Simulation summary

O4 Pb3 Sn1 in I4mm was studied in SCAN, where its theoretical band gap equals 0.99 eV.
Al2 As6 Ga3 In1 in C2 (strained +3.6% in shear between [001] and [010]) was studied in DFT (PBE), where its hole mass (harmonic mean over directions) equals 0.088 m_e, its energy relative to the unstrained cell equals 4.684 meV/atom and its shear stress equals 1.690 GPa.
Within PET-OMat-S (machine-learned potential), Al3 As3 N8 in Pm is found to have a bulk modulus of 122 GPa.
Within r2SCAN meta-GGA, Ge3 Si5 in P-43m is found to have a lowest optical phonon at the zone centre (negative if imaginary) of 108.8 cm⁻¹.
Within DFT-LDA, cubic CdSe in F-43m (+1% [110] uniaxial strain, lateral dimensions fixed) is found to have a mean distance to the nearest neighbour of 2.613 Å, a shortest distance from Se to its first shell of neighbours of 2.613 Å and a longest distance from Se to its first shell of neighbours of 2.615 Å.
Within DFT (PBE), Au1 Ga1 Re2 in P4/mmm (remark: doubtful: it includes the strain energy of another functional's geometry) is found to have a formation energy of 0.51 eV/atom.
Ir1 Mg1 Sb2 in R3m was studied in PET-OMat-S (machine-learned potential) (remark: without LO-TO splitting), where its highest zone-center phonon equals 207 cm-1.
Si2GeO6 in C2 was studied in DFT (PBEsol), where its lattice constant a equals 8.664 Å, its lattice constant b equals 4.929 Å, its lattice constant c equals 5.509 Å, its density equals 3.174 g/cm³, its mean distance to the nearest neighbour equals 1.639 Å and its β of the conventional cell equals 90.64 °.
Cs4Au6S5 in P31m (at 1 GPa) was studied in HSE06@PBE, where its theoretical band gap equals 3.09 eV.
A sheet of HfSnSe2Te2 was studied in r2SCAN meta-GGA, where its work function equals 5.62 eV.
Within PET-OMAD-S+D3(BJ) (machine-learned potential), O2 Ti1 in P3₂21 (in the unit cell of GeO₂) (remark: without LO-TO splitting) is found to have a highest zone-center phonon of 878 cm-1. Experiment gives unstrained O2 Ti1 (rutile, P42/mnm) a highest zone-centre phonon of 826 cm⁻¹ (single crystal, B2g mode).
Within DFT-LDA, Mo1 N3 W2 in P-6m2 (-3% strain applied along the [1-100] axis) is found to have a volume of 9.7 Å³/atom.
Within r2SCAN meta-GGA, Al3 N6 Sc1 Y2 in P3m1 is found to have a volume of 13.5 Å³/atom.
Within SevenNet-l3i5 (machine-learned potential), Hf3Zr3Ti2O16 in C2 (-0.5% biaxial strain in the (010) plane) is found to have an energy relative to the unstrained cell of 0.519 meV/atom and a mean in-plane stress, positive in tension of -1.513 GPa.
Within DFT-LDA, a nanosheet of Cr1 Ge1 Te3 is found to have an electron affinity of 4.86 eV.
C3 Nb1 W1 Zr1 in P3m1 was studied in SCAN (remark: doubtful: it includes the strain energy of another functional's geometry), where its formation energy equals -0.49 eV/atom.